Computed values

Q: What does PBEsol give for tetragonal Sr3HfTi2O9 (strontium hafnium titanium oxide) (P4/mmm, No. 123) (under uniaxial strain of +1.2% in the [001] direction)?
A: The me* is 0.61 m₀.

Q: What does WC give for trigonal Mg8S5Se3 (P3m1, No. 156)?
A: The E_form is -1.41 eV atom⁻¹.

Task: estimate the PBE result for a sheet of PtS4Se2Sn2 (+1.6% in-plane biaxial strain).
Answer: VBM depth below vacuum 6.38 eV

Q: What does PBEsol give for SiO2 (P6422) (+4.5% biaxial strain in the (0001) plane)?
A: The energy difference ΔE with respect to the unstrained lattice is 23.82 meV/atom and the direction-averaged in-plane stress σip (positive for tension) is 6.335 GPa.

Task: estimate the PBEsol result for cubic Pd-Fe compound Pd3Fe (Pm-3m, No. 221) (keeping the Ni3Fe lattice).
Answer: DOS within ~0.2 eV of EF 0.984 states/eV per atom, average vF 3.073 10⁵ m/s, degree of spin polarisation around EF -51.87 %, highest spin moment of any atom 2.760 Bohr magnetons, polarization-averaged intraband plasma energy 7.289 eV and orientation-averaged ρλ product 5.608 10⁻¹⁶ Ω m²
In the lab, unstrained Pd3Fe (AuCu3 type, Pm-3m) shows an ordered moment of 2.73 μB (for Fe, literature value, atomic order possibly incomplete).

Task: estimate the PBEsol result for monoclinic GePd2Si (P2_1/m, No. 11).
Answer: E_form -0.56 eV atom⁻¹

Q: What does PBE give for SrPbZr2O6 (Pmm2) (-1.6% biaxial strain in the (010) plane) (remark: doubtful)?
A: The directionally averaged hole effective mass (harmonic mean) is 1.823 m₀.

Q: What does r2SCAN give for monoclinic CoV2Se4 (cobalt vanadium selenide) (C2/m, No. 12) (under uniaxial strain of -1% in the [100] direction)?
A: The volume is 16.7 Å^3/atom.